Calculated properties

Formula & Symmetry & Case & Method & Remark & Result \\
\hline
BiSbTe$_{3}$ & P2/m & substitutional carbon on the bismuth site, an ordered alloy & HSE06 & an unsure finite-size correction; spin-orbit coupling matters here, and is left out; a charge may not be stable; this method missed its lab check & E(+/0) - E$_{VBM}$ 0.31 eV; E$_{CBM}$ - E(+/0) 0.33 eV; E(0/−) - E$_{VBM}$ 0.53 eV; E$_{CBM}$ - E(0/−) 0.10 eV \\
InN (indium(III) nitride) & - & substitutional rhenium on the indium site & DD-RSH-CAM + a hydrogenic model with r2SCAN's band mass & an unsure finite-size correction; spin-orbit coupling matters here, and is left out; less sure for a partly filled d or f shell; this method missed its lab check & E(+/0) - E$_{VBM}$ 0.68 eV; E$_{CBM}$ - E(+/0) 0.00 eV \\
Mn adatom defect in free-standing monolayer WSe$_{2}$ (2H phase) & - & - & rev-vdW-DF2 & such values missed their lab check & E(+/0) - E$_{VBM}$ 0.78 eV; E$_{CBM}$ - E(+/0) 0.82 eV; defect level ε(+1/0) with respect to the vacuum level -4.53 eV \\
single layer of 2H-WTe$_{2}$ in vacuum with two adjacent tellurium atoms missing from the same plane & - & - & dielectric-dependent range-separated hybrid r2SCAN & a charge is only barely stable; such values missed their lab check & E(+/0) - E$_{VBM}$ 0.13 eV; E$_{CBM}$ - E(+/0) 1.77 eV; defect level ε(+1/0) with respect to the vacuum level -5.07 eV \\
CdMg$_{3}$Te$_{4}$ & P$\bar{4}$3m & substitutional zirconium on the magnesium site, an ordered alloy & DD-RSH-CAM & spin-orbit coupling matters here, and is left out; less sure for a partly filled d or f shell & E(2+/+) - E$_{VBM}$ 1.27 eV; E$_{CBM}$ - E(2+/+) 2.09 eV; E(+/0) - E$_{VBM}$ 2.19 eV; E$_{CBM}$ - E(+/0) 1.17 eV \\
Si (elemental silicon) & - & defect pair of platinum on a lattice site and sulfur on a lattice site, in its lowest form at each charge & r2SCAN & - & E(2+/+) - E$_{VBM}$ 0.12 eV; shift per unit pressure of the (+2/+1) defect level measured from the valence band edge, E$_{T}$ − E$_{V}$ -4 meV/GPa; d[E$_{C}$ − ε(+2/+1)]/dP -14 meV/GPa \\
MgZn3Se4 & P-43m & interstitial Ta, an ordered alloy & r2SCAN with HSE06 band edges & a lower state may be missing; spin-orbit coupling matters here, and is left out; less sure for a partly filled d or f shell; the host's gap may be too narrow & E(2+/+) - E$_{VBM}$ 1.96 eV; E$_{CBM}$ - E(2+/+) 0.68 eV; E(+/−) - E$_{VBM}$ 2.48 eV; E$_{CBM}$ - E(+/−) 0.15 eV \\
AlN (aluminium nitride) & - & defect pair of substitutional boron on the aluminum site and substitutional sulfur on the nitrogen site, in its lowest form at each charge & r2SCAN & not checked against measurements & E(+/−) - E$_{VBM}$ 4.53 eV; shift per unit pressure of the (+1/-1) defect level measured from the valence band edge, E$_{T}$ − E$_{V}$ 15 meV/GPa; d[E$_{C}$ − ε(+1/-1)]/dP 27 meV/GPa \\
excess Co atom in non-crystalline Zr$_{2}$Al$_{2}$O$_{7}$ & - & mean over cells' lowest sites & DD-PBE0 on r2SCAN geometries & not checked against measurements; a learned potential made the glass; charge or spin leaves the guest in some cells & E(+/0) - E$_{VBM}$ 4.96 eV \\
GaAl3P4 & P-43m & B on P's site, an ordered alloy & HSE06 & - & E(0/−) - E$_{VBM}$ 0.55 eV; E$_{CBM}$ - E(0/−) 1.75 eV; E(−/2−) - E$_{VBM}$ 1.19 eV; E$_{CBM}$ - E(−/2−) 1.11 eV \\
substrate-free 1L 2H-MoSe$_{2}$ containing an intralayer Al interstitial & - & - & r2SCAN+rVV10 & the same atoms are lower as another defect; its charges may be different centres; such values missed their lab check & E(+/0) - E$_{VBM}$ 0.25 eV; E$_{CBM}$ - E(+/0) 1.32 eV; defect level ε(+1/0) with respect to the vacuum level -5.33 eV; E(0/−) - E$_{VBM}$ 0.99 eV; E$_{CBM}$ - E(0/−) 0.58 eV; defect level ε(0/-1) with respect to the vacuum level -4.59 eV \\
WO$_{3}$ (tungstic oxide) & P2$_{1}$/c & ruthenium interstitial & r2SCAN with HSE06 band edges & a lower state may be missing; less sure for a partly filled d or f shell; an unsure finite-size correction; the host's gap is unsure & E(6+/5+) - E$_{VBM}$ 0.97 eV; E$_{CBM}$ - E(6+/5+) 2.14 eV; E(5+/4+) - E$_{VBM}$ 1.68 eV; E$_{CBM}$ - E(5+/4+) 1.43 eV \\
Aurivillius-phase SBT & Cmc2$_{1}$ & substitutional gallium on the strontium site & r2SCAN with HSE06 band edges & the host's gap is unsure; this method missed its lab check & E(+/−) - E$_{VBM}$ 3.07 eV; E$_{CBM}$ - E(+/−) 0.69 eV \\
cristobalite-like GeSe2 & I-42d & C on Se's site & HSE06 & a charge may not be stable; the host's gap may be too narrow & E(2+/+) - E$_{VBM}$ 0.09 eV; E$_{CBM}$ - E(2+/+) 2.36 eV \\
AlInP$_{2}$ & P$\bar{4}$m2 & ruthenium interstitial & r2SCAN with HSE06 band edges & a lower state may be missing; less sure for a partly filled d or f shell & E(2+/+) - E$_{VBM}$ 0.62 eV; E$_{CBM}$ - E(2+/+) 1.64 eV; E(+/0) - E$_{VBM}$ 1.10 eV; E$_{CBM}$ - E(+/0) 1.16 eV \\
galena (lead sulphide) & Fm$\bar{3}$m & ruthenium interstitial & r2SCAN+rVV10 with HSE06 band edges & a lower state may be missing; spin-orbit coupling matters here, and is left out; less sure for a partly filled d or f shell; a charge may not be stable; this method missed its lab check & E(3+/2+) - E$_{VBM}$ 0.23 eV; E$_{CBM}$ - E(3+/2+) 0.57 eV \\